Calculated properties

formula	space group	case	method	remark	result
pristine cobalt (0001) substrate	-	surface Co atom (bonded to H and 9 Co, and to As of the adsorbate; 0.1 Å above the adsorbate-free surface's top heavy atom) beside reacted AsH3 (split into As (on Co) and 3 × H (on Co)), coverage 1.19 per nm²	RPBE ΔSCF on r²SCAN+rVV10 geometries	its lab check passed, but had no case like this; other products may be lower; about the mean of a spin-split line	XPS chemical shift of Co 2p3/2 from the substrate component -0.13 eV
Ti solute at the Σ9 (221)[1-10] STGB in fcc Rh	-	substituting for Rh, 4.62 solute atoms per nm²	r2SCAN	-	nearest-neighbour Ti–Rh spacing (minimum) 2.63 Å; minimum Ti–Ti separation 2.69 Å; Bader partial charge on the Ti solute 1.45 e; dilation normal to the GB plane relative to the clean GB 0.03 Å
gaseous W(NtBu)2(NMe2)	-	name: bis(tert-butylimido)(dimethylamido)tungsten	ωB97M-V//ωB97X-D3(BJ)	-	W 5d character of the excess-electron orbital in the relaxed anion 64 %; W 6s character of the excess-electron orbital in the relaxed anion 32 %; r_rms (added-electron orbital, anion at its optimized geometry) 1.7 Å
amorphous SiO2 with 4.1 OH per nm², carrying the product of Mo(CO)6 → Mo(CO)5* + CO	-	reaction Mo(CO)5* + H2 → Mo(CO)5(H2) (which leaves the surface), 1.45 nm² cell, gas at 10 Pa	transition-state theory on optB88-vdW//r²SCAN+rVV10	not checked against measurements; one patch of a glass that a learned potential made; the slab has a lower form	log10 of the net rate per site in s⁻¹ at 150 °C, for this reaction in the absence of competing ones -3.5; log10 of the net rate per site in s⁻¹ at 250 °C, for this reaction in the absence of competing ones -1.1; log10 of the net rate per site in s⁻¹ at 350 °C, for this reaction in the absence of competing ones 0.4; log10 of the net rate per site in s⁻¹ at 450 °C, for this reaction in the absence of competing ones 1.2
beta-Si3N4	P63/m	N on Si's site, net spin 1 μB at charge +2 and 0 μB at charge +1	HSE06	a lower electronic state was found; one vibration describes it poorly; from an extrapolated curve; such values missed their lab check	Huang–Rhys S of the final charge state +2 after a vertical transition at the geometry of charge state +1 45
surface of amorphous InGaZnO₄, initially clean, with HCl adsorbed at an areal density of 6.0 nm⁻²	-	removal of one surface atom as InCl3(g), 1.16 nm² cell	rev-vdW-DF2//r²SCAN+rVV10	not checked against measurements; a rebuilt layer, which a real surface needn't reach; an upper bound; one patch of a glass that a learned potential made	minimum removal energy over the sites sampled, any ligands coming from the surface 3.14 eV
adsorption of HfF₄ on Ta-terminated θ-TaN(0001) (bare)	-	coverage 1.12 per nm², intact	r²SCAN+rVV10	the surface is metastable, as it has a lower form; at best metastable, as a reacted form is lower in r2SCAN+rVV10	slab deformation energy 0.72 eV; deformation energy of the adsorbate 3.46 eV; interaction energy between the deformed adsorbate and the deformed surface -6.39 eV; non-local dispersion part of the adsorption energy -0.46 eV; ΔZPE_ads 0.02 eV; top harmonic vibrational wavenumber of the adsorbate 635 cm-1
gaseous SnI4	-	name: tin tetraiodide	ωB97M-V//ωB97X-D3(BJ)	not checked against measurements	vertical ionisation energy (VIE) 9.67 eV; adiabatic ionization potential 9.18 eV; adiabatic EA 2.73 eV
V_O–2F complex near the interface of a-Al₂O₃ on a-InGaZnO₄	-	5.1 Å into the amorphous Al2O3 from interface 1	HSE06	one site in one model; a nearby site is lower; a lower state of another sort isn't counted; a lower structure may be missing; not checked against measurements	total binding energy with respect to 2 isolated F atoms (positive = stable), Fermi level at the a-InGaZnO₄ valence band edge 4.90 eV; energy required to remove 2 F as free atoms, with EF at the mid-gap of amorphous InGaZnO₄ 7.53 eV; Eb relative to 2 free F atoms (positive if bound), EF at the CBM of a-InGaZnO₄ 10.15 eV
rs-Al₀.₆₇Sc₀.₃₃N with 16.7 cation% Gd	-	stress-free, one quasi-random Al24Sc16Gd8N48 cell	r²SCAN+rVV10	this method missed its lab check	ΔE relative to wurtzite 138.1 meV per formula unit
Hf₀.₅Zr₀.₅O₂:Sr (Pca2₁, 9.38% cation-site substitution, 4.69% of O sites vacant for charge balance)	-	stress-free, one quasi-random Zr15Hf14Sr3O61 cell	LDA	not checked against measurements	mean optical dielectric constant 5.10
gas-phase reaction Al(N(CH3)2)2(CH3O) → Al(N(CH3)2)2 + CH3O	-	-	CCSD(T)//PBE0-D3(BJ)	not checked against measurements	ΔH_298K of reaction 482.8 kJ/mol
wurtzite GaN doped with 50% Y on the cation sites	-	stress-free, one quasi-random Ga24Y24N48 cell	r²SCAN+rVV10	this method missed its lab check	ε∞ (E ⊥ c) 6.08; ion-clamped dielectric constant parallel to c 6.16
the gas-phase dissociative ionization e⁻ + SiH2(tBu) → SiH2⁺ + tBu + 2 e⁻	-	-	B2GP-PLYP-D3(BJ)//ωB97X-D3(BJ)	not checked against measurements	thermochemical reaction threshold ΔE(0 K) 11.30 eV
the reaction AlH3Br* → AlH2Br* + H* on W(110)	-	-	RPBE//rev-vdW-DF2	this method puts whole depositions too far uphill	ΔEr (each adsorbed species calculated separately) -0.25 eV
gaseous NbFCl2⁻	-	quartet, anion of: dichlorofluoroniobium	ωB97X-D3(BJ)	-	Hirshfeld charge q(Nb) 0.23 e; Hirshfeld charge q(F) -0.38 e; per-atom Cl Hirshfeld charge -0.43 e; Hirshfeld spin population on the Nb atom 2.73; Hirshfeld spin population on the F atom 0.07; per-atom Cl Hirshfeld spin population 0.10
N on O's site with added F near the interface of amorphous SiO2 on amorphous InGaZnO4 (model 2)	-	1.5 Å into the amorphous InGaZnO4 from interface 1	HSE06	one site in one model; a metastable level; the glass itself may hold the carrier; includes a wider rearrangement of the stack; this method missed its lab check	Et − Ev (+2/+1), a-InGaZnO₄ 1.76 eV
C54 Si₂Ti	Fddd, orthorhombic	In incorporated on the Ti sublattice	PBEsol	not checked against measurements	P_min, lowest principal value of the elastic dipole tensor Pij (P > 0 for expansion) 5.6 eV; intermediate principal elastic dipole component (sign convention: positive = expansive) 9.2 eV; largest principal value of the elastic dipole tensor (positive for lattice expansion) 13.5 eV
CH3NCH adsorbed on Al-terminated RuAl(100)	-	-	rev-vdW-DF2	-	net QTAIM charge on the adsorbate -0.97 e; Δφ on adsorption at 1.07 nm² per adsorbate -0.30 eV; top harmonic vibrational frequency of the adsorbed species 2997 cm-1
initially bare AlN(10-10), after adsorbing 4.3 HF per nm²	-	reaction HF(g) → HF(surface, split or whole), 0.93 nm² cell	HSE06//r²SCAN+rVV10	not checked against measurements	ΔEr averaged over coverage from 0 to this value -3.58 eV; mean ΔE_rxn from 3.2 nm⁻² up to this coverage -3.68 eV
o-HfO₂	Pca2₁, orthorhombic	interstitial Cu	G₀W₀@r²SCAN + r²SCAN relaxation energies	a lower state may be missing; less sure for a partly filled d or f shell; the carriers may be the host's own; a charge may not be stable; the host's gap may be too narrow; not converged with the cell's size; not checked against measurements	(+3/+2) triple donor level above the valence band 0.57 eV
one Sb atom filling a monovacancy 4.6 Å beneath the Nb(110) surface	-	-	RPBE on rescaled rev-vdW-DF2 geometries	the same calculation in rev-vdW-DF2 missed its lab check on pure metals	ΔE for host + SbH₃(g) → host with Sb in place of one Nb + 3/2 H₂(g) + Nb(s) -1.76 eV
the reaction MeCpH* → (MeCp)* + H* on Si-terminated PtSi(011) (axes b < a < c)	-	MeCpH: 1-methylcyclopentadiene	harmonic transition-state theory on RPBE//rev-vdW-DF2	-	200 °C forward rate constant, log10(k/s⁻¹) 4.6; 300 °C forward rate constant, log10(k/s⁻¹) 6.3; 400 °C forward rate constant, log10(k/s⁻¹) 7.5; 300 °C reverse rate constant per site at unit coverages, log10(k/s⁻¹) 5.7; log10 γ at 300 °C, γ = reaction probability per gas-surface collision -4.3
Cu₂Sc	I4/mmm, tetragonal	averaged over orientations, single crystal with fully diffuse surfaces	PBEsol + a Boltzmann size-effect model	not checked against measurements; its bulk resistivity comes from a calculation that missed its lab check	electrical resistivity at T = 295 K for a square cross-section interconnect line with 5 nm width 39.5 μΩ·cm; electrical resistivity at T = 295 K for a square cross-section interconnect line with 10 nm width 25.6 μΩ·cm; electrical resistivity at T = 295 K for a square cross-section interconnect line with 20 nm width 18.6 μΩ·cm; electrical resistivity at T = 295 K for a square cross-section interconnect line with 50 nm width 14.4 μΩ·cm